DFT results

1. Ti4ZnCoN2 (Amm2), -2.4% biaxial strain in the (010) plane: r2SCAN meta-GGA density of states within about 0.2 eV of the Fermi level 0.545 states/eV per atom, energy relative to the unstrained cell 19.61 meV/atom, mean in-plane stress, positive in tension -11.37 GPa